First-principles data

* AcH₂(110)/Au(110) interface: r2SCAN+rVV10 work of separation 2.19 J/m², shortest distance across 1.89 Å, contact potential -3.17 eV